Calculated properties

When a C atom (in a molecule with no bond to the surface; bonded to 3 H and S) of intact adsorbed MeSO3H on amorphous SiO2 surface at a coverage of 4.1 OH per nm² (coverage 0.69 per nm²) is calculated with PBEsol ΔSCF on r2SCAN+rVV10 geometries (remark: not checked against measurements; one small patch, and a learned potential made the glass; the surface is metastable, as it has a lower form), the C 1s core-level shift relative to C bonded to 3 H and S in gas-phase MeSO3H is -1.28 eV. When a C atom (bonded to 3 H and C) of intact adsorbed RuCpEt(CO)2 on Mo(110), with half a layer of O in threefold hollows (2×1) (coverage 0.89 per nm²) is calculated with PBEsol ΔSCF on r2SCAN+rVV10 geometries (remark: not checked against measurements), the core-level C 1s binding-energy shift (relative to C bonded to 3 H and C in gaseous RuCpEt(CO)2, after adding the adsorbate-free surface's work function) is -0.70 eV. When a C atom (in CHO2; bonded to H and 2 O) of reacted HCOOH (split into CHO2 (on Hf) and H (on O)) on amorphous HfO2 with 6.7 OH per nm² (coverage 0.84 per nm²) is calculated with r2SCAN ΔSCF on r2SCAN+rVV10 geometries (remark: not checked against measurements; one small patch, and a learned potential made the glass; other products may be lower; less sure, as electrons probably drifted into a level that the hole pulls down), the C 1s core-electron binding energy shift (ΔCEBE) from C attached to H and 2 O in gaseous HCOOH is -2.79 eV and the final-state (screening) part of the C 1s shift (relative to C bonded to H and 2 O in gaseous HCOOH) is -2.12 eV. When a C atom (bonded to 3 F, and to Ru of the surface) of intact adsorbed CF3 on RuAl(110) (clean surface) (coverage 1.00 per nm²) is calculated with r2SCAN ΔSCF on r2SCAN+rVV10 geometries (remark: not checked against measurements; at best metastable, as a reacted form is lower), the work-function-corrected C 1s binding energy shift vs. C with 4 bonded H neighbours in CH4 vapour (Φ of the adsorbate-free surface added) is 3.16 eV, the C 1s binding-energy shift excluding final-state relaxation, with the pre-adsorption surface work function added (reference: C bonded to 4 H in gas-phase CH4) is 6.66 eV and the screening contribution to the C 1s binding energy shift with respect to C bound to 4 H in gaseous CH4, with the work function of the adsorbate-free surface added is -3.50 eV. We ran r2SCAN ΔSCF on r2SCAN+rVV10 geometries on a C atom (in C2H5; bonded to 3 H and C) of reacted ZnEt2 (split into C2H5Zn (on Rh) and C2H5 (on Rh)) on pristine Rh(111) (coverage 1.01 per nm²) (remark: not checked against measurements; other products may be lower) and found that its C 1s core-electron binding energy shift (ΔCEBE) from C bonded to 3 H and C in an isolated ZnEt2 molecule, with the adsorbate-free slab's work function added is -1.11 eV, its initial-state part of the C 1s shift (relative to C bonded to 3 H and C in gaseous ZnEt2, after adding the adsorbate-free surface's work function) is 1.59 eV and its final-state (screening) part of the C 1s shift (relative to C bonded to 3 H and C in gaseous ZnEt2, after adding the adsorbate-free surface's work function) is -2.70 eV. We ran RPBE ΔSCF on r2SCAN+rVV10 geometries on a C atom (bonded to 2 H, N and C; one of 2 alike) of intact adsorbed trimethyl(pyrrolidino)silane on pristine Ru(0001) (coverage 0.99 per nm²) (remark: not checked against measurements) and found that its core-level C 1s binding-energy shift (relative to C bonded to 2 H, N and C in gaseous SiMe3(NC4H8), after adding the adsorbate-free surface's work function) is -0.54 eV. When a C atom (in C2F3O; bonded to 3 F and C) of reacted CF3COOH (split into OH (on Si) and C2F3O (on Ni and Si)) on clean NiSi(010) surface (indexed in Pnma with b as the shortest axis) (coverage 0.89 per nm²) is calculated with PBEsol ΔSCF on r2SCAN+rVV10 geometries (remark: not checked against measurements; the thin slab distorts; the surface is metastable, as it has a lower form; other products may be lower), the C 1s XPS chemical shift vs. C bonded to 3 F and C in CF3COOH vapor with the adsorbate-free substrate's work function added is -3.42 eV. When a C atom (in C12H15Ru; bonded to H and 2 C; one of 3 alike) of reacted (benzene)(1,3-cyclohexadiene)ruthenium (turned into C12H15Ru (with H from the slab, on Si)) on Si0.5Ge0.5(100)-(2×1):H with one H per dimer atom (coverage 0.82 per nm²) is calculated with PBEsol ΔSCF on r2SCAN+rVV10 geometries (remark: not checked against measurements; one random arrangement of the alloy; other products may be lower; less sure, as electrons probably drifted into a level that the hole pulls down), the core-level C 1s binding-energy shift (relative to C bonded to H, 2 C and Ru in gaseous Ru(C6H6)(chd), 1.41, 1.42 and 2.24 Å from its heavy neighbours) is -0.93 eV. We ran HSE06 ΔSCF on r2SCAN+rVV10 geometries on a C atom (bonded to O, and to N and Si of the surface) of intact adsorbed CO on bare (0001) β-Si3N4 (coverage 0.67 per nm²) (remark: not checked against measurements; the surface is metastable, as it has a lower form; less sure, as electrons probably drifted into a level that the hole pulls down) and found that its chemical shift ΔEb of the carbon 1s binding energy relative to carbon bonded to oxygen in CO vapour is -3.13 eV. When a C atom (in C12H33HfN4; bonded to 3 H and N; one of 4 alike) of reacted Hf(NEtMe)4 (turned into C12H33HfN4 (with H from the slab, on O)) on Si(100)-(2×1) with every dimer capped by one OH and one H, the OH groups aligned on one side of the row (coverage 0.42 per nm²) is calculated with PBEsol ΔSCF on r2SCAN+rVV10 geometries (remark: not checked against measurements; other products may be lower), the EB(C 1s) − EB(C 1s of C bonded to 3 H and one N in gaseous TEMAH) is -1.29 eV. We ran HSE06 ΔSCF on r2SCAN+rVV10 geometries on a C atom (bonded to H and 2 O) of intact adsorbed HCOOH on amorphous Al2O3 with 7.2 OH per nm² (coverage 0.90 per nm²) (remark: not checked against measurements; one small patch, and a learned potential made the glass; the surface is metastable, as it has a lower form; at best metastable, as a reacted form is lower; less sure, as electrons probably drifted into a level that the hole pulls down) and found that its C 1s core-electron binding energy shift (ΔCEBE) from C attached to H and 2 O in gaseous HCOOH is -0.55 eV. We ran PBEsol ΔSCF on r2SCAN+rVV10 geometries on a C atom (bonded to 3 H and N; one of 4 alike) of intact adsorbed Zr(NEtMe)4 on clean CoSi2(111) with the surface stacking sequence Si/Co/Si (coverage 0.91 per nm²) (remark: not checked against measurements) and found that its core-level C 1s binding-energy shift (relative to C bonded to 3 H and N in gaseous Zr(NEtMe)4, after adding the adsorbate-free surface's work function) is -0.28 eV. We ran r2SCAN ΔSCF on r2SCAN+rVV10 geometries on a C atom (in C4H4S; bonded to H and C, and to 3 Co of the surface) of reacted thiophene (rearranged) on pristine Co(0001) (coverage 1.19 per nm²) (remark: not checked against measurements; other products may be lower) and found that its core-level C 1s binding-energy shift (relative to C bonded to H, C and S in gaseous thiophene, after adding the adsorbate-free surface's work function) is -2.12 eV, its initial-state part of the C 1s shift (relative to C bonded to H, C and S in gaseous thiophene, after adding the adsorbate-free surface's work function) is 1.26 eV and its final-state (screening) part of the C 1s shift (relative to C bonded to H, C and S in gaseous thiophene, after adding the adsorbate-free surface's work function) is -3.38 eV. We ran PBEsol ΔSCF on r2SCAN+rVV10 geometries on a C atom (bonded to H, O and C, and to Ti of the surface) of intact adsorbed MeCHO on TiN(100) (clean surface) (coverage 0.86 per nm²) (remark: not checked against measurements) and found that its core-level C 1s binding-energy shift (relative to C bonded to H, O and C in gaseous MeCHO, after adding the adsorbate-free surface's work function) is -6.52 eV. When a C atom (bonded to 3 H and In; C-In 2.16 Å) of intact adsorbed (3-dimethylaminopropyl)dimethylindium on clean surface of InGaZnO4 in the amorphous phase (coverage 0.86 per nm²) is calculated with r2SCAN ΔSCF on r2SCAN+rVV10 geometries (remark: not checked against measurements; one small patch, and a learned potential made the glass; partly dissociated, with a bond stretched by over 18%; at best metastable, as a reacted form is lower), the core-level C 1s binding-energy shift (relative to C bonded to 3 H and In in gaseous InMe2(dmp)) is 1.35 eV, the initial-state part of the C 1s shift (relative to C bonded to 3 H and In in gaseous InMe2(dmp)) is 2.22 eV and the final-state (screening) part of the C 1s shift (relative to C bonded to 3 H and In in gaseous InMe2(dmp)) is -0.87 eV. When a C atom (bonded to 4 Si at 1.85 to 1.90 Å; 3.4 Å from the defect's centre; 0.7 Å into the 4H-SiC from the interface at the C face (000-1) of 4H-SiC) at interstitial H (charge -1; 1.7 Å into the amorphous SiO2 from the interface at the C face (000-1) of 4H-SiC) in a stack of SiO2 on the {0001} faces of 4H-SiC is calculated with PBEsol ΔSCF on HSE06 geometries (remark: atoms' shifts narrowly missed their lab check; one small model of the interface; atoms move off their sites), the C 1s core-level shift (CLS) referenced to the average binding energy inside the 4H-SiC with the defect absent is -0.43 eV, the carbon 1s chemical shift excluding final-state screening, referred to the average photoemission line inside the defect-free SiC (4H polytype) is -0.64 eV and the core-hole relaxation contribution to the C 1s chemical shift vs. the defect-free 4H-SiC interior average is 0.21 eV.